harmonic transition-state theory on r2SCAN+rVV10//rev-vdW-DF2 run on the reaction AlH(CH3)2* + CuCl* → AlH(CH3)2Cl* + Cu* on Al/Cu-terminated θ-CuAl2(101) (remark: the same calculation in rev-vdW-DF2 missed its lab check on barriers; further bonds break past the saddle) finished: log10(k_f/s⁻¹) at 200 °C, per site at unit coverages = 9.5, log10(k_f/s⁻¹) at 300 °C, per site at unit coverages = 10.0, log10(k_f/s⁻¹) at 400 °C, per site at unit coverages = 10.3
harmonic transition-state theory on r2SCAN+rVV10//rev-vdW-DF2 run on the reaction Ru(Me-amd)2(CO)2* → Ru(Me-amd)(CO)2* + Me-amd* on Ru(10-15) precovered with 5.9 NH per nm², 1.69 nm² cell, Me-amd: N,N'-dimethylacetamidinate (remark: the same calculation in rev-vdW-DF2 missed its lab check on clean surfaces' barriers; the layer rearranges into a higher form than its reference, and a lower one may exist; the search may have missed a lower arrangement of the layer; may be too fast, as any rise to the separated fragments isn't counted) finished: log10(k_1/s⁻¹), forward step, T = 200 °C = 8.9, log10(k_1/s⁻¹), forward step, T = 300 °C = 9.6, log10(k_1/s⁻¹), forward step, T = 400 °C = 10.0, log10(reaction probability per collision from the gas) at 300 °C, site blocking by the layer ignored = 0.0
harmonic transition-state theory on rev-vdW-DF2 run on surface reaction OCCH2CO_ads → CH2CO_ads + CO_ads over Ir(100) (remark: this method missed its lab check on barriers) finished: log10(k_1/s⁻¹), forward step, T = 200 °C = 8.4, log10(k_1/s⁻¹), forward step, T = 300 °C = 9.4, log10(k_1/s⁻¹), forward step, T = 400 °C = 10.1, log10(k_rev/s⁻¹) at 300 °C, per site at unit coverages = -1.6
harmonic transition-state theory on rev-vdW-DF2 run on NbBr5(a) → NbBr4(a) + Br(a) on Si-terminated NbSi2(10-12) predosed to a coverage of 7.8 Cl atoms/nm², 1.53 nm² of surface per periodic cell (remark: this method missed its lab check on clean surfaces' barriers; the surface itself rearranges; an adsorbed state may be short-lived; the layer has a lower arrangement that the search missed; the layer rearranges into a higher form than its reference, and a lower one may exist; may be too fast, as any rise to the separated fragments isn't counted) finished: log10(k_1/s⁻¹), forward step, T = 200 °C = 6.3, log10(k_1/s⁻¹), forward step, T = 300 °C = 7.5, log10(k_1/s⁻¹), forward step, T = 400 °C = 8.2
harmonic transition-state theory on rev-vdW-DF2 run on splitting of BH2OC(CH3)(CHC(CH3)(O))* on Rh(111) into co-product adsorbates acetylacetonate (acac*) and BH2*, acac: acetylacetonate (remark: this method missed its lab check on barriers; a lower, chelated state may have been missed) finished: log10(k_1/s⁻¹), forward step, T = 200 °C = 6.8, log10(k_1/s⁻¹), forward step, T = 300 °C = 7.9, log10(k_1/s⁻¹), forward step, T = 400 °C = 8.6
harmonic transition-state theory on optB88-vdW//rev-vdW-DF2 run on the reaction Al(N(CH3)2)3* → Al(N(CH3)2)2* + N(CH3)2* on Al-terminated RuAl(100) precovered with 1.9 chd per nm², 1.61 nm² cell, chd: 1,3-cyclohexadiene (remark: the same calculation in rev-vdW-DF2 missed its lab check on clean surfaces' barriers; the layer rearranges into a higher form than its reference, and a lower one may exist; may be too fast, as any rise to the separated fragments isn't counted) finished: log10(k_1/s⁻¹), forward step, T = 200 °C = 5.9, log10(k_1/s⁻¹), forward step, T = 300 °C = 7.1, log10(k_1/s⁻¹), forward step, T = 400 °C = 8.0, log10(reaction probability per collision from the gas) at 300 °C, site blocking by the layer ignored = -1.0
harmonic transition-state theory on r2SCAN+rVV10//rev-vdW-DF2 run on *SiF3CH3 decomposition to *CH3 + *SiF3 over the Ni/Si-terminated (010) facet of NiSi (lattice constants b < a < c) (remark: the same calculation in rev-vdW-DF2 missed its lab check on barriers; only an estimate, as no saddle converged) finished: log10(k_1/s⁻¹), forward step, T = 200 °C = 1.9, log10(k_1/s⁻¹), forward step, T = 300 °C = 3.5, log10(k_1/s⁻¹), forward step, T = 400 °C = 4.6, log10(k_rev/s⁻¹) at 300 °C, per site at unit coverages = -3.2, log10 of the reactive sticking coefficient at 300 °C = -9.3
harmonic transition-state theory on rev-vdW-DF2 run on reaction Si2Cl6* → 2 SiCl3* on Co/Si-terminated CoSi(100) precovered with 6.8 Cl per nm², 1.17 nm² of surface per periodic cell (remark: this method missed its lab check on clean surfaces' barriers; the layer rearranges into a higher form than its reference, and a lower one may exist; only an estimate, as no saddle converged; may be too fast, as any rise to the separated fragments isn't counted) finished: log10(k_1/s⁻¹), forward step, T = 200 °C = -25.7, log10(k_1/s⁻¹), forward step, T = 300 °C = -19.2, log10(k_1/s⁻¹), forward step, T = 400 °C = -14.6, log10(reaction probability per collision from the gas) at 300 °C, site blocking by the layer ignored = -32.5